Compound, Space group, System, Theory, Cell volume per atom [Å^3/atom]
ScAl3N4, Cm, +2% biaxial strain in the (100) plane, PET-OMat-S (machine-learned potential), 11.8
ordered Hf0.25Zr0.5Ti0.25O2, Pm, -, PET-MAD-S 1.6 (machine-learned potential), 19.7